DFT results

Task: estimate the EAM (force field) result for TiTa [Cmmm] (uniaxial strain ε = -1.2% along [100]) (remark: without LO-TO splitting).
Answer: highest zone-center phonon 245 cm⁻¹